Computed values

cubic copper oxide (Cu2O) [Pn-3m], F substitutional on O; DD-RSH-CAM (remark: this charge state isn't settled); nearest-neighbour F–Cu distance, charge state +1: 1.95 Å; displacement of F from the lattice site in charge state +1: 0.03 Å; nearest-neighbour F–Cu distance, charge state 0: 2.08 Å; displacement of F from the lattice site in charge state 0: 1.49 Å; nearest-neighbour F–Cu distance, charge state -1: 2.15 Å; displacement of F from the lattice site in charge state -1: 1.69 Å